| Compound | Case | Theory | Remark | ¹¹⁵In quadrupolar coupling constant C_Q [MHz] |
|---|---|---|---|---|
| amorphous InGaZnO4 of low density (5.24 g/cm³) | In atom (bonded to 6 O at 2.06 to 2.34 Å), defect-free, quenched sample 8 | HSE06 on r2SCAN geometries | such values missed their lab check, which had only other elements; a learned potential made the glass | -225 |